Computed values

Calculations on a Sr_Mo center in 2H-molybdenum(IV) sulfide [P6₃/mmc] with r2SCAN+rVV10 yield a shortest Sr–S separation, defect charge 0 of 2.62 angstrom, an off-center distance of the Sr dopant, charge state 0 of 0.33 angstrom, a shortest Sr–S separation, defect charge -1 of 2.67 angstrom and an off-center distance of the Sr dopant, charge state -1 of 0.02 angstrom.